Formula & Symmetry & System & Functional & Magnetization M [Bohr magnetons per atom] \\
\hline
tetragonal Ni4Co(001) surface & I4/m & t_film = 3.5 Å & r²SCAN+rVV10 & 1.01 \\
hexagonal Pt2Fe(11-20) surface & P63/mmc & t_film = 8.6 Å & r²SCAN & 1.38 \\